Computed values

Formula, Space group, Theory, Cell volume per atom [Å3/atom]
monoclinic C8H8BrNO2, No. 14, r2SCAN+rVV10, 10.3